Within r2SCAN with half a core hole, an O atom (neighbours Ga at 1.86 Å (which has 4 O), Ga at 1.88 Å (4 O), Ga at 1.88 Å (4 O)) in amorphous InGaZnO4 quenched at 3 K/ps (pristine, quenched model 3, 1 eV broadening, energies calibrated against the measured ZnO peak) (remark: such values missed their lab check; a learned potential made the glass) is found to have an oxygen K-edge photoabsorption onset (defined by σ reaching 0.25 Mb) of 533.64 eV, a center of mass of the O K-edge XAS spectrum between 528 and 548 eV of 539.28 eV, a photon energy of the 1st of 3 absorption maxima at the oxygen K edge of 535.6 eV, a photon energy of O K-edge absorption peak 2 of 3 of 537.7 eV and an oxygen K-edge NEXAFS peak position (3rd peak out of 3) of 544.8 eV.